Within transition-state theory on optB88-vdW//r²SCAN+rVV10, butanethiol adsorbed on β-Si3N4(0001) covered with Cl (6.0 nm⁻²) and NH (6.0 nm⁻²) (at a gas pressure of 10 Pa, in a 1.50 nm² simulation cell) (remark: not checked against measurements) is found to have a log10 of the equilibrium fractional coverage of the molecular (non-dissociated) precursor state at 250 °C, ignoring its reactions of -8.4.
PCl3 adsorbed on H-terminated Si(110) (one H per top-layer Si atom) (at a gas pressure of 10 Pa, in a 1.25 nm² simulation cell) was studied in transition-state theory on optB88-vdW//r²SCAN+rVV10 (remark: not checked against measurements), where its log10 of the equilibrium fractional coverage of the molecular (non-dissociated) precursor state at 250 °C, ignoring its reactions equals -8.7.
Bis(ethylcyclopentadienyl)ruthenium adsorbed on a full inhibitor layer of dichlorodimethylsilane (bound by SiMe2Cl2 + H* → SiC2H6Cl* + HCl; 2.8 per nm²) on amorphous SiO2 with 4.1 OH/nm² (at a gas pressure of 10 Pa, in a 1.45 nm² simulation cell) was studied in transition-state theory on ωB97M-V//r²SCAN+rVV10 (remark: not checked against measurements; one patch of a glass that a learned potential made; the slab has a lower form; with estimated vibrations), where its log10 of the equilibrium fractional coverage of the molecular (non-dissociated) precursor state at 250 °C, ignoring its reactions equals -8.1.
(cyclopentadienyl)tris(dimethylamido)hafnium adsorbed on a full inhibitor layer of bis(dimethylamino)dimethylsilane (bound by SiMe2(NMe2)2 → SiC6H17N2* + ½ H2; 1.9 per nm²), less one molecule per cell, on bare Ru(0001) (1.57 nm² cell, gas at 10 Pa) was studied in transition-state theory on r²SCAN+rVV10 (remark: not checked against measurements; with estimated vibrations), where its log10 of the equilibrium fractional coverage of the molecular (non-dissociated) precursor state at 250 °C, ignoring its reactions equals -1.5.
Within transition-state theory on r²SCAN+rVV10, MoOF4 adsorbed on a full inhibitor layer of (dimethylamino)trimethylsilane (bound by SiMe3(NMe2) → SiC5H14N* + ½ H2; 2.0 per nm²) on clean Mo(110) (at a gas pressure of 10 Pa, in a 1.54 nm² simulation cell) (remark: not checked against measurements; the inhibitors move aside, over an unknown barrier; with estimated vibrations) is found to have a log10 of the equilibrium fractional coverage of the molecular (non-dissociated) precursor state at 400 °C, ignoring its reactions of 0.0.
HfCl4 adsorbed on a full inhibitor layer of ethanethiol (bound by EtSH → C2H5S* + ½ H2; 6.1 per nm²) on clean W(110) (at a gas pressure of 10 Pa, in a 1.48 nm² simulation cell) was studied in transition-state theory on r²SCAN+rVV10 (remark: not checked against measurements; with estimated vibrations), where its log10 of the equilibrium fractional coverage of the molecular (non-dissociated) precursor state at 250 °C, ignoring its reactions equals -10.5.
Within transition-state theory on rev-vdW-DF2//r²SCAN+rVV10, chlorotrimethylsilane adsorbed on amorphous HfO2 with 6.7 OH/nm² (at a gas pressure of 10 Pa, in a 1.19 nm² simulation cell) (remark: not checked against measurements; one patch of a glass that a learned potential made) is found to have a log10 of the equilibrium fractional coverage of the molecular (non-dissociated) precursor state at 250 °C, ignoring its reactions of -6.1.
Within transition-state theory on r²SCAN+rVV10, MoO2Cl2 adsorbed on a full inhibitor layer of (dimethylamino)trimethylsilane (bound by SiMe3(NMe2) → SiC4H12N* + CH3*; 0.9 per nm²) on Al2O3 (amorphous, bare surface) (at a gas pressure of 10 Pa, in a 1.11 nm² simulation cell) (remark: not checked against measurements; one patch of a glass that a learned potential made; with estimated vibrations) is found to have a log10 of the equilibrium fractional coverage of the molecular (non-dissociated) precursor state at 400 °C, ignoring its reactions of -2.0.
Mo(CO)6 adsorbed on TiN(111), with a full layer of NH in the places of the next N (0.93 nm² cell, gas at 10 Pa) was studied in transition-state theory on optB88-vdW//r²SCAN+rVV10 (remark: not checked against measurements), where its log10 of the equilibrium fractional coverage of the molecular (non-dissociated) precursor state at 250 °C, ignoring its reactions equals -8.0.
RuO4 adsorbed on a full inhibitor layer of hexanethiol (bound by HexSH → C6H13S* + ½ H2; 6.1 per nm²) on clean Cu(111) (at a gas pressure of 10 Pa, in a 1.48 nm² simulation cell) was studied in transition-state theory on r²SCAN+rVV10 (remark: not checked against measurements; the adsorbed precursor has a lower state, perhaps behind a barrier; with estimated vibrations), where its log10 of the equilibrium fractional coverage of the molecular (non-dissociated) precursor state at 250 °C, ignoring its reactions equals -4.5.
Within transition-state theory on optB88-vdW//r²SCAN+rVV10, tricarbonyl(trimethylenemethane)ruthenium adsorbed on a full inhibitor layer of 3-hexyne (bound by hexyne → C6H9* + H*; 2.6 per nm²), less one molecule per cell, on clean C54-TiSi2(001) (at a gas pressure of 10 Pa, in a 1.57 nm² simulation cell) (remark: not checked against measurements; the slab has a lower form; with estimated vibrations) is found to have a log10 of the equilibrium fractional coverage of the molecular (non-dissociated) precursor state at 250 °C, ignoring its reactions of -4.7.
Within transition-state theory on optB88-vdW//r²SCAN+rVV10, butanethiol adsorbed on amorphous TiO2 with 4.1 OH/nm² (at a gas pressure of 10 Pa, in a 1.46 nm² simulation cell) (remark: not checked against measurements; one patch of a glass that a learned potential made) is found to have a log10 of the equilibrium fractional coverage of the molecular (non-dissociated) precursor state at 250 °C, ignoring its reactions of -2.5.